DFT results

monoclinic HfO2 in P21/c, Sc on Hf's site next to Zr on Hf's site, charge +1, spin 1, about C1 symmetry, nucleus: Sc with 7 O at 2.11 to 2.21 Å, part of the defect, 2.16 Å from the atom with the most spin | PBEsol on HSE06 geometries (remark: transition-metal guests' couplings missed their lab check) | isotropic ⁴⁵Sc hyperfine coupling constant A_iso -9.25 MHz | ⁴⁵Sc dipolar hyperfine coupling constant T (A∥ = a_iso + 2T) 0.45 MHz